DFT-r2SCAN gives Ge on Al's site next to Zr on Al's site in alpha-Al2O3 (space group R-3c) (in its lowest form at each charge) (remark: not checked against measurements) a relaxation volume ΔV_rel of the -2 charge state, Fermi energy at the valence band edge of 28.9 Å^3, a defect relaxation volume in charge state -2 at E_F = E_CBM of 13.0 Å^3, a formation energy shift per percent of tensile biaxial (001) strain, q = -2, at E_F = E_V of -1169 meV/% and a formation energy strain slope, uniaxial tension ∥ [100], q = -2, E_F − E_VBM = 0 of -412 meV/%. DFT-HSE06 predicts that Nb_Hf–S_O in baddeleyite-type hafnium(IV) oxide (most favourable atomic arrangement for each defect charge) (remark: not checked against measurements) has a relaxation volume ΔV_rel of the -1 charge state, Fermi energy at the valence band edge of 4.8 Å^3 and a defect relaxation volume in charge state -1 at E_F = E_CBM of 4.8 Å^3. DFT-HSE06 gives the Kᵢ defect in alpha-quartz germanium(IV) oxide (at the global minimum of its migration energy profile) (remark: not checked against measurements) a relaxation volume ΔV_rel of the +1 charge state, Fermi energy at the valence band edge of 28.5 Å^3 and a defect relaxation volume in charge state +1 at E_F = E_CBM of 37.4 Å^3. DFT-HSE06 gives Si_Al–Y_Al in w-aluminium nitride (most favourable atomic arrangement for each defect charge) (remark: not checked against measurements) a relaxation volume ΔV_rel of the -1 charge state, Fermi energy at the valence band edge of 13.8 Å^3, a defect relaxation volume in charge state -1 at E_F = E_CBM of 6.8 Å^3, a formation energy shift per percent of tensile biaxial (001) strain, q = -1, at E_F = E_V of -378 meV/%, a strain derivative of the defect formation energy for uniaxial stress along [100] (tensile strain positive), charge state -1, E_F at the VBM, minimum over defect orientations of -170 meV/% and a formation energy change per unit tensile strain under [100] uniaxial stress, highest value over orientations, q = -1, E_F at the valence band maximum of -83 meV/%. DFT-r2SCAN predicts that Ga at the Si position adjacent to vanadium at the Si position in 4H-carborundum (space group P6₃mc) (most favourable atomic arrangement for each defect charge) (remark: the pair may not be bound; not checked against measurements) has a relaxation volume ΔV_rel of the -2 charge state, Fermi energy at the valence band edge of 10.7 Å^3, a defect relaxation volume in charge state -2 at E_F = E_CBM of 9.9 Å^3, a formation energy shift per percent of tensile biaxial (001) strain, q = -2, at E_F = E_V of -254 meV/% and a formation energy strain slope, uniaxial tension ∥ [100], q = -2, E_F − E_VBM = 0 of -102 meV/%. DD-r2SCAN predicts that F_O–F_O in sinoite (disilicon dinitride oxide) (most favourable atomic arrangement for each defect charge) (remark: not checked against measurements) has a relaxation volume in charge state 0 of -4.8 Å^3, a strain derivative of the formation energy in charge state 0 under tensile biaxial strain in the (001) plane of 168 meV/% and a strain derivative of the defect formation energy under uniaxial tension along [100], charge state 0 of 148 meV/%. DFT-HSE06 gives Si_In–V_In in ZB indium monophosphide (most favourable atomic arrangement for each defect charge) a relaxation volume ΔV_rel of the -1 charge state, Fermi energy at the valence band edge of -32.1 Å^3, a defect relaxation volume in charge state -1 at E_F = E_CBM of -46.3 Å^3, a minimum dE_f/dε over defect orientations for biaxial tensile strain in the (001) plane, q = -1, E_F at the VBM of 102 meV/%, an upper bound over defect orientations of the formation energy change per unit tensile biaxial strain in the (001) plane, charge -1, Fermi level at VBM of 146 meV/%, a strain derivative of the defect formation energy for uniaxial stress along [110] (tensile strain positive), charge state -1, E_F at the VBM, minimum over defect orientations of 25 meV/% and a formation energy change per unit tensile strain under [110] uniaxial stress, highest value over orientations, q = -1, E_F at the valence band maximum of 87 meV/%. DFT-HSE06 predicts that Al on Si's site next to interstitial Li in α-quartz SiO2 (space group P3221) (in its lowest form at each charge) (remark: not checked against measurements) has a relaxation volume ΔV_rel of the +1 charge state, Fermi energy at the valence band edge of 13.3 Å^3 and a defect relaxation volume in charge state +1 at E_F = E_CBM of 30.2 Å^3.